Crystal; Space group; System; Method; Remark; Result
Ag3In4; Amm2; -; LDA; -; heat of formation -0.01 eV per atom
NbWMo2Te8; P-6m2; -; rVV10; -; "mass per unit volume 7.644 g/cc; mean nearest-neighbour distance 2.785 Å; a-axis lattice constant 3.631 Å; c 28.34 Å; mean separation ⟨d⟩ between tungsten and its 6 closest neighbors 2.774 Å; mean separation ⟨d⟩ between niobium and its 6 closest neighbors 2.823 Å"
Mg2SnSiO6; R3; -; MACE-MPA-0 (machine-learned potential); -; B0 155 GPa
WMo (001) surface; Imma; film 17.8 angstroms in thickness; LDA (VWN); -; calculated band gap Eg 0.00 eV
Ru2Al3; I4/mmm; substitutional Sn on the Al site (next to 6 Al and 8 Ru), 1-in-15 replacement; MACE-MPA-0 (machine-learned potential); -; substitution energy 1.29 eV
Ti2CN; Pmmn; (010) surface, 8.5 Å film; PBE; -; work function 3.46 eV
Mg2CdZnO4 (11-20) surface; R3m; film 4.7 angstroms in thickness; PBE; -; ionization potential (IP) 5.27 eV
In5GaS6; -; nanosheet; PBEsol; doubtful; ionization potential (IP) 6.43 eV
SrMgSe2; P4/mmm; -; PBEsol; -; "mass per unit volume 4.357 g/cc; mean nearest-neighbour distance 2.952 Å; mean separation ⟨d⟩ between magnesium and its 6 closest neighbors 2.952 Å; mean separation ⟨d⟩ between strontium and its 6 closest neighbors 2.952 Å"
trigonal SrGe2 (11-20) surface; -; film 6.2 angstroms in thickness; PBEsol; -; work function 3.66 eV
Cs2TeSe2; Cmc21; -; PW91; -; directional harmonic mean hole mass ⟨1/mh*⟩⁻¹ 1.517 m_e
CoWP (010) surface; Pnma; film 5.6 angstroms in thickness; PBE; -; electronic density of states near the Fermi level (within about 0.2 eV) 0.912 states/eV per atom
GaB2As3; P3m1; substitutional C on the B site (site 1 of 2), 1-in-8 replacement; PBEsol; -; substitution energy 2.71 eV
HfO2 (001) surface; Pbca; film 5.1 angstroms in thickness; PBEsol; doubtful: it includes the strain energy of another functional's geometry; surface energy 1.63 J m⁻²
Li4SiO4; P-1; neutral Li vacancy (site 1 of 4), 54-atom cell, from the pure elements; MACE-MPA-0 (machine-learned potential); -; formation enthalpy 3.54 eV
Cd3PbSe4; Pm-3m; -; PET-OMAD-S (machine-learned potential); -; B0 64 GPa